the helium–yttrium neutral-atom pair in isolation (lowest electronic state found, head-on collision, by centre-of-mass energy) was studied in scalar-relativistic CCSD(T) (remark: not checked against measurements), where its internuclear separation at closest approach for E = 1000 eV equals 0.2525 Å and its internuclear separation at closest approach for E = 3000 eV equals 0.143 Å. an isolated pair of neutral Sr and I atoms (lowest electronic state found, head-on collision, by centre-of-mass energy) was studied in scalar-relativistic r2SCAN (remark: not checked against measurements), where its internuclear separation at closest approach for E = 1000 eV equals 0.702 Å and its internuclear separation at closest approach for E = 3000 eV equals 0.494 Å. the argon–technetium neutral-atom pair in isolation (lowest electronic state found, head-on collision, by centre-of-mass energy) was studied in scalar-relativistic PBE0 (remark: not checked against measurements), where its internuclear separation at closest approach for E = 1 eV equals 2.272 Å, its internuclear separation at closest approach for E = 3 eV equals 1.956 Å, its internuclear separation at closest approach for E = 10 eV equals 1.616 Å, its internuclear separation at closest approach for E = 30 eV equals 1.335 Å, its internuclear separation at closest approach for E = 100 eV equals 1.038 Å and its internuclear separation at closest approach for E = 300 eV equals 0.804 Å. the chlorine–niobium neutral-atom pair in isolation (lowest electronic state found, head-on collision, by centre-of-mass energy) was studied in scalar-relativistic MP2 (remark: not checked against measurements), where its internuclear separation at closest approach for E = 30 eV equals 1.304 Å, its internuclear separation at closest approach for E = 100 eV equals 1.035 Å, its internuclear separation at closest approach for E = 300 eV equals 0.795 Å, its internuclear separation at closest approach for E = 1000 eV equals 0.544 Å and its internuclear separation at closest approach for E = 3000 eV equals 0.3721 Å. the boron–rubidium neutral-atom pair in isolation (lowest electronic state found, head-on collision, by centre-of-mass energy) was studied in scalar-relativistic MP2 (remark: not checked against measurements), where its internuclear separation at closest approach for E = 1 eV equals 1.971 Å, its internuclear separation at closest approach for E = 3 eV equals 1.727 Å, its internuclear separation at closest approach for E = 10 eV equals 1.378 Å, its internuclear separation at closest approach for E = 30 eV equals 1.098 Å, its internuclear separation at closest approach for E = 100 eV equals 0.818 Å and its internuclear separation at closest approach for E = 300 eV equals 0.572 Å. Within scalar-relativistic PBE0, the aluminum–silicon neutral-atom pair in isolation (lowest electronic state found, head-on collision, by centre-of-mass energy) (remark: not checked against measurements) is found to have an internuclear separation at closest approach for E = 1 eV of 1.765 Å, an internuclear separation at closest approach for E = 3 eV of 1.653 Å, an internuclear separation at closest approach for E = 10 eV of 1.434 Å, an internuclear separation at closest approach for E = 30 eV of 1.142 Å, an internuclear separation at closest approach for E = 100 eV of 0.822 Å and an internuclear separation at closest approach for E = 300 eV of 0.599 Å. an isolated pair of neutral Si and Mn atoms (lowest electronic state found, head-on collision, by centre-of-mass energy) was studied in scalar-relativistic ωB97M-V (remark: not checked against measurements), where its internuclear separation at closest approach for E = 1 eV equals 1.760 Å, its internuclear separation at closest approach for E = 3 eV equals 1.633 Å, its internuclear separation at closest approach for E = 10 eV equals 1.397 Å, its internuclear separation at closest approach for E = 30 eV equals 1.154 Å, its internuclear separation at closest approach for E = 100 eV equals 0.898 Å and its internuclear separation at closest approach for E = 300 eV equals 0.674 Å. Within scalar-relativistic CCSD(T), the chromium–molybdenum neutral-atom pair in isolation (lowest electronic state found, head-on collision, by centre-of-mass energy) (remark: not checked against measurements) is found to have an internuclear separation at closest approach for E = 100 eV of 0.988 Å, an internuclear separation at closest approach for E = 300 eV of 0.794 Å and an internuclear separation at closest approach for E = 3000 eV of 0.4078 Å.